compound	symmetry	functional	result
K2CdPt2O6	C2/m	DFT-r2SCAN	electron effective mass m_e* at 18° to [10−1] 1.3 m0; electron effective mass along [010] 1.6 m0; electron effective mass m_e* at 10° to [101] 5.0 m0
C9H6N2O3	No. 14	r2SCAN+rVV10	electron effective mass at 17° from the normal to the bc plane 12 m0; electron effective mass along [010] 23 m0
K2AgFeCl6	No. 14	r2SCAN+U+rVV10	electron effective mass along [010] 2.5 m0; electron m* at 3° relative to the a axis 3.0 m0; effective electron mass at 3° to the ab-plane normal 5.8 m0
BaLaFeNbO6	No. 82	r2SCAN+U	electron effective mass in the ab plane 2.8 m0; c-axis electron effective mass 1.9 m0
NaWCl6	C2/c	r2SCAN+U+rVV10	electron effective mass along [010] 1.6 m0; electron effective mass along [100] 1.7 m0
Sr5CaS6	C2/m	r2SCAN+rVV10	electron effective mass m_e* at 2° to [10−1] 0.43 m0; m_e* perpendicular to that axis 0.42 m0
RbTlMn2Br8	No. 147	r2SCAN+U+rVV10	electron effective mass in the ab plane 0.80 m0; c-axis electron effective mass 0.44 m0
Bi14CrO24	No. 1	DFT-r2SCAN	electron effective mass m_e* at 7° to [01−1] 28 m0; m_e* at 19° from b 40 m0
Ba2Co9O14	No. 148	r2SCAN+U	electron effective mass in the ab plane 1.8 m0; c-axis electron effective mass 3.3 m0
Ba3GeO	No. 62	r2SCAN+rVV10	electron effective mass along [010] 0.26 m0; electron effective mass along [100] 0.59 m0; c-axis electron effective mass 1.2 m0
K2Be2AmF8	No. 166	DFT-r2SCAN	electron effective mass in the ab plane 0.49 m0; c-axis electron effective mass 0.81 m0
C17H17NO5	No. 2	r2SCAN+rVV10	electron m* at 5° relative to the a axis 2.9 m0; m_e* at 9° from b 6.2 m0
C14H20CaO2	No. 43	r2SCAN+rVV10	electron effective mass along [010] 2.8 m0; electron effective mass along [100] 3.8 m0; c-axis electron effective mass 7.6 m0
C17H19ClN2O3	No. 5	r2SCAN+rVV10	c-axis electron effective mass 4.4 m0; effective electron mass along a* 33 m0
Li(NH3)Cl	No. 36	r2SCAN+rVV10	electron effective mass along [010] 0.48 m0; electron effective mass along [100] 0.50 m0; c-axis electron effective mass 0.57 m0
OsBeSi	No. 107	DFT-r2SCAN	electron effective mass in the ab plane 0.67 m0; c-axis electron effective mass 0.38 m0
RbLi2InBr6	No. 148	r2SCAN+rVV10	electron effective mass in the ab plane 0.88 m0; c-axis electron effective mass 1.1 m0
Rb3P11	No. 60	r2SCAN+rVV10	electron effective mass along [100] 0.97 m0; c-axis electron effective mass 1.4 m0; electron effective mass along [010] 1.4 m0
Cs4GaBr7	No. 5	r2SCAN+rVV10	electron m* at 5° relative to the a axis 1.1 m0; electron effective mass along [010] 2.0 m0; effective electron mass at 5° to the ab-plane normal 2.4 m0
YAsSe4	No. 2	r2SCAN+rVV10	electron effective mass m_e* at 13° to [110] 0.46 m0; electron effective mass m_e* at 17° to [1−10] 0.57 m0; effective electron mass at 16° to the ab-plane normal 3.2 m0
HoTe2O5Cl	No. 2	r2SCAN+rVV10	electron effective mass m_e* at 8° to [110] 0.53 m0; electron effective mass m_e* at 4° to [1−10] 0.93 m0; effective mass m_n* for electrons 7° away from the c axis 2.5 m0
CeVI6	No. 162	r2SCAN+U+rVV10	c-axis electron effective mass 2.6 m0
BaMoSbO6	No. 149	r2SCAN+U	electron effective mass in the ab plane 7.7 m0; c-axis electron effective mass 22 m0
FeAsO2Cl	No. 11	r2SCAN+U	electron effective mass at 7° from the normal to the bc plane 7.0 m0; effective mass m_n* for electrons 7° away from the c axis 21 m0; electron effective mass along [010] 23 m0